r²SCAN+rVV10 run on monoclinic ZrO₂(1̄11), hydroxylated (4.5 bridging OH per nm²), reaction O-H* + HfCl4 → O-HfCl3* + HCl at a full inhibitor layer of ethanol (bound by EtOH + OH* → C2H5O* + H2O; 4.5 per nm²), less one molecule per cell,, 1.33 nm² cell (remark: not checked against measurements; from a constrained structure, not a true saddle; the true top may be higher) finished: transition-state energy (relative to the separated reactants) = -2.18 eV, activation barrier (from the adsorbed state) = 0.78 eV, shift of the transition-state energy by the inhibitor (inhibited less uninhibited surface, each at its best site) = 0.18 eV
scalar-relativistic PBE0 run on isolated neutral Ca–Au atom pair, lowest electronic state found, spin-unrestricted (remark: unlike r2SCAN's) finished: net number of unpaired spins (0.45 Å apart) = 3
PBEsol ΔSCF on r²SCAN+rVV10 geometries run on InGaZnO₄ (amorphous, bare surface), B atom (bonded to 3 Cl, and to O of the surface) of intact adsorbed BCl3, coverage 0.86 per nm² (remark: not checked against measurements; one small patch, and a learned potential made the glass; partly dissociated, with a bond stretched by over 18%; at best metastable, as a reacted form is lower) finished: core-level B 1s binding-energy shift (relative to B bonded to 3 Cl in gaseous BCl3) = -1.11 eV
HSE06 (relaxed in HSE06) run on missing oxygen atom in the amorphous In₂O₃ network, 180-atom sample no. 4 (remark: a learned potential made the glass; not checked against measurements; the RPA puts such levels lower in energy; corrected for the glass's own relaxation) finished: transition level below conduction band (+2/0, between each charge's most stable site) = -0.70 eV
DFT-PBEsol run on (101)-oriented alpha-cristobalite SiO₂ with 4.9 Q3 Si-OH surface sites per nm², band of the O-H stretch of hydrogen-bonded OH bonded to Si (one mode per cell) at the reacting site after the step O-H* + InMe3 → O-InMe2* + CH4, 1.6 nm² cell (remark: the product may have lower forms) finished: mean length of the stretching bonds = 1.000 Å
harmonic transition-state theory on RPBE//rev-vdW-DF2 run on *CHNH → *HCN + *H over Ir(111) finished: log10 of the forward rate constant in s⁻¹ (200 °C) = -0.4, log10 of the forward rate constant in s⁻¹ (300 °C) = 1.9, log10 of the forward rate constant in s⁻¹ (400 °C) = 3.6, log10 of the backward rate constant in s⁻¹ (300 °C, per site at unit coverages) = 5.3
DFT (r2SCAN) run on non-polar orthorhombic (Pbcn) HfO2 with Lu on 6.25% of the cation sites and Nb on 6.25% of the cation sites, stress-free, one quasi-random Hf28Lu2Nb2O64 cell (remark: not checked against measurements) finished: shortest edge of the pseudocubic cell = 4.911 Å, middle edge of the pseudocubic cell = 5.223 Å, longest edge of the pseudocubic cell = 5.745 Å
DFT (LDA) run on wurtzite GaN alloyed with Y at 33.3% of the cation sites, (0001) film at +3% biaxial strain, one quasi-random Ga32Y16N48 cell, single domain (remark: not checked against measurements) finished: elastic constant C11 = 219 GPa, elastic constant C12 = 112 GPa, elastic constant C13 = 107 GPa, elastic constant C33 = 197 GPa, elastic constant C44 = 76 GPa